First-principles data

the aqueous reaction HF + SiF3(OAs(OH)2) → SiF4 + As(OH)3, undissociated molecules at 1 mol/L in pure water, no explicit solvent by r²SCAN-D4/SMD//B3LYP-D4 (remark: checked against only a few measurements; the continuum hydrates HF too weakly) -> G(products) − G(reactants) at 25 °C -21.1 kJ mol⁻¹